DFT results

We ran PW91 on FeAlNP [P3m1] (on the lattice of FeAlNAs) and found that its density of states within about 0.2 eV of the Fermi level is 0.777 states/eV per atom, its mean Fermi velocity is 2.488 10⁵ m/s, its spin polarisation near the Fermi level is -42.73 % and its largest spin moment on one atom is 3.244 μB. When TiSSe [P-3m1] is calculated with r²SCAN+D3(BJ), the density of states within about 0.2 eV of the Fermi level is 0.216 states/eV per atom, the shear modulus (Hill average) is 29.14 GPa, the Young's modulus (Hill average) is 70.64 GPa, the elastic constant C11 is 136.7 GPa, the elastic constant C12 is 28.57 GPa and the elastic constant C13 is 11.77 GPa. We ran SCAN on Ag1 Al1 Cu1 Pt1 [Pmmm, orthorhombic] (-1% biaxial strain in the (001) plane) and found that its density of states within about 0.2 eV of the Fermi level is 0.333 states/eV per atom and its mean Fermi velocity is 7.736 10⁵ m/s. When rock-salt TiN [Fm-3m] is calculated with LDA, the density of states within about 0.2 eV of the Fermi level is 0.404 states/eV per atom and the mean Fermi velocity is 7.294 10⁵ m/s.